DFT results

r2SCAN ΔSCF run on diamond cubic Si (Fd-3m), Sn on Si's site next to interstitial C, charge 0, atom: Sn with 4 Si at 2.55 to 2.67 Å, part of the defect (remark: such values missed their lab check, which had only other elements; one k-point can split like atoms by about 0.3 eV) finished: Sn 3d core-level binding energy shift relative to substitutional Sn on the Si site in charge state 0 = 0.21 eV, Sn 3d BE shift due to initial-state effects, relative to the Sn-on-Si defect at q = 0 = 0.25 eV, final-state relaxation contribution to the Sn 3d BE shift (reference: Sn on the Si sublattice at charge 0) = -0.04 eV
r²SCAN run on Ni2Si (Pnma), H migration by the interstitial mechanism, at the highest saddle for diffusion along [010], H next to 2 Ni and 1 Si finished: lower vibrational energy ħω of H perpendicular to the migration path (host atoms fixed) = 132 meV, energy ħω of the higher of the two H modes transverse to the diffusion path (frozen lattice) = 191 meV
r2SCAN with a full core hole run on amorphous InGaZnO4, O atom (neighbours Ga at 1.85 Å (which has 4 O), In at 2.15 Å (6 O), In at 2.37 Å (4 O), In at 2.44 Å (4 O); 3.06 Å from the defect) at an O vacancy (charge 0; the missing O was bonded to 2 In and 1 Zn; nearest metals In at 1.7 Å, In at 2.0 Å, Zn at 2.6 Å, Ga at 3.4 Å and Ga at 3.7 Å), 1 eV broadening, energy scale calibrated to ZnO's measured peak (remark: not checked against measurements; a learned potential made the glass) finished: peak absorption cross section at the oxygen K edge (1st peak out of 4) = 0.88 Mb, maximum cross-section σ_max of O K-edge absorption peak 2 of 4 = 0.93 Mb, absolute height of the 3rd of 4 oxygen K-edge absorption peaks = 0.66 Mb, σ_peak (O K-edge, peak 4 of 4) = 0.36 Mb
harmonic transition-state theory on r2SCAN+rVV10//rev-vdW-DF2 run on elementary step SiH2* + * → SiH* + H* on Rh(111) (remark: the same calculation in rev-vdW-DF2 missed its lab check on barriers; a bond is so stretched that an adsorbate may be little more than its pieces; the slab's lower magnetic state isn't used; further bonds break past the saddle) finished: log10(k1/s⁻¹), forward step, T = 200 °C = 12.9, log10(k1/s⁻¹), forward step, T = 300 °C = 12.9, log10(k1/s⁻¹), forward step, T = 400 °C = 12.9
a collision-limit estimate on r2SCAN-D4//PBE0-D3(BJ) run on the gas-phase reaction GeCl3(iPr-amd) → GeCl3 + iPr-amd, iPr-amd: N,N'-diisopropylacetamidinato (remark: not checked against measurements) finished: maximum possible log10 k∞ at 200 °C, k∞ in s⁻¹ = -11.2, maximum possible log10 k∞ at 300 °C, k∞ in s⁻¹ = -5.6, maximum possible log10 k∞ at 400 °C, k∞ in s⁻¹ = -1.7
r2SCAN+rVV10 run on Pca2_1 Hf0.5Zr0.5O2(111) ferroelectric capacitor with V(111) electrodes under short-circuit boundary conditions, single-domain cation-ordered film of 6 cation layers, sharp interfaces, bcc V electrodes strained to the film lattice, P relative to cubic fluorite (remark: the same calculation in HSE06 missed its lab check; an electrode reconstructed) finished: electron Schottky barrier height with polarization pointing away from the interface = 0.97 eV, EC − EF at the interface that the polarisation points towards = 1.16 eV, hole barrier height for polarization directed away from the interface = 3.61 eV, hole Schottky barrier height with polarization pointing toward the interface = 3.41 eV
r2SCAN+rVV10 run on one V atom on free-standing monolayer 1T-HfS2 with two S vacancies, one in each face and as close as they can be (remark: not checked against measurements) finished: activation energy for penetration of the sheet from the site where it lands = 1.96 eV
PBE0-D3(BJ)/SMD//B3LYP-D4 run on Ge–Si bond-breaking step in the wet etching of SiGe (modeled by the Ge(SiH3)(OH)2-SiH3 cluster) by aqueous HF with acetic acid, extra explicit H2O: 3, etchant: 1 mol/L, preassociated, mechanism: associative (remark: this method missed its lab check) finished: G_rel of the reactant complex (RC) at 25 °C, with the infinitely separated reactants set to zero = 19.4 kJ/mol, first transition-state Gibbs energy referenced to infinitely separated reactants (germanium–fluorine bond formation and 2 hydrogen transfers, 25 °C) = 71.9 kJ/mol, free energy of the adduct intermediate relative to the isolated reactants at 25 °C = 44.8 kJ/mol, ΔG_TS2 (Ge-Si breaking + H transfer, T = 25 °C, relative to the free reactants) = 139.8 kJ/mol, Gibbs free energy of the product complex relative to the separated reactants at 25 °C = -4.1 kJ/mol
ωB97X-D3(BJ) run on gaseous GeH3F, name: fluorogermane finished: central atom–ligand distance d(Ge–H) = 1.530 Å, interatomic distance d(Ge-F) = 1.746 Å, ∠F–Ge–H = 106 °, H-Ge-H bond angle = 112 °
a mean-field microkinetic model on optB88-vdW//rev-vdW-DF2 (worse than guessing on published processes) run on thermal ALD of CuAl2 on Al-terminated θ-CuAl2(001) from Cu(acac)2, then Al(CH3)3, then H2, doses: 10 Pa for 2 s then 100 Pa for 10 s then 100 Pa for 10 s, with 5 s purges, acac: acetylacetonate (remark: this model missed its lab check; the precursor already loosens a ligand as it lands; the model has no sink for the precursor's carbon, so any that stays limits growth; saturation is unsure, as dense layers rebuild the surface; no growth of CuAl2, with solid Al2O3 favoured; that may be false, as this functional puts deposition too far uphill) finished: net Al GPC at 200 °C = 0.00 atoms/nm², net Cu GPC at 200 °C = 0.00 atoms/nm²
detailed balance with unit sticking on rev-vdW-DF2 run on TaCl3 adsorbed on (10-11)-oriented ε-TaN terminated by nitrogen atoms (remark: this method missed its lab check on binding energies) finished: log10 of the desorption rate constant in s⁻¹ at 200 °C = -42.2, log10 of the desorption rate constant in s⁻¹ at 300 °C = -31.8, log10 of the desorption rate constant in s⁻¹ at 400 °C = -24.6
r2SCAN ΔSCF run on α-quartz SiO2 (P3_221), C_{Si}-V_{O} pair, charge +2, atom: O with 3 Si at 1.77 to 1.81 Å, 1.8 Å from the defect (remark: such values missed their lab check) finished: final-state relaxation contribution to the O 1s BE shift from the perfect-lattice value = -0.39 eV